Computed values

## BaPdSb(101̄0) surface (P6̄m2), top layer Pd, then Sb and, on the other side, top layer Ba, then Sb
r²SCAN+rVV10 results
mean surface energy: 1.02 J/m²
mean tensile surface stress averaged over directions: -0.2 N/m

## Gd₆MoO₁₂ (R3̄), interchange of one Gd atom and one Mo atom, charge: 0
r2SCAN meta-GGA results
energy to exchange two nearby atoms: 1.47 eV

## ferroelectric orthorhombic hafnium oxide, pair made of a Si-on-Hf substitution and a Zr-on-Hf substitution
PBE0 results
transition level above valence band (+1/0): 1.36 eV
transition level above valence band (0/-1): 5.34 eV
transition level above valence band (-1/-2): 5.45 eV

## barium metaniobate(110) surface (C222₁), top layer 2 O, then Ba, from the bulk band edges
HSE06 hybrid DFT results
electron affinity: 2.8 eV